Computed values

1. Cd2GeAs4 [Pnma], electrons: HSE06 + spin-orbit coupling highest power factor over relaxation time (with a coefficient of at least 100 microvolt per K, 300 K) 4.5 ×10¹⁰ W/(m K² s)
2. magnesium hexafluorogermanate (MgGeF6) [No. 148], valence-band holes: r²SCAN + spin-orbit coupling (remark: The holes are so heavy that they may hop rather than move in bands, which the calculation assumes) highest power factor over relaxation time (300 K) 16 ×10¹⁰ W/(m K² s), highest power factor over relaxation time (600 K) 16 ×10¹⁰ W/(m K² s), highest power factor over relaxation time (900 K) 15 ×10¹⁰ W/(m K² s)
3. Hf2Ni2GaSb [No. 122], valence-band holes: r²SCAN + spin-orbit coupling (remark: The undoped crystal's own electrons and holes change the coefficient by 10 μV/K or more up to 10¹⁹ per cm³ at 600 K and up to 10²⁰ at 900 K, and the second set's often at heavier doping and lower temperature too. Those values, of which some even have their sign reversed, hang on the gap, and on giving electrons and holes the same relaxation time. HSE06 gives these bands a gap of 0.50 eV) highest power factor over relaxation time (300 K) 18 ×10¹⁰ W/(m K² s), highest power factor over relaxation time (600 K) 40 ×10¹⁰ W/(m K² s), highest power factor over relaxation time (900 K) 52 ×10¹⁰ W/(m K² s)
4. xenotime-type scandium arsenate, free carriers (electrons): r²SCAN + spin-orbit coupling highest power factor over relaxation time (with a coefficient of at least 100 microvolt per K, 300 K) 3.1 ×10¹⁰ W/(m K² s), highest power factor over relaxation time (with a coefficient of at least 100 microvolt per K, 600 K) 20 ×10¹⁰ W/(m K² s)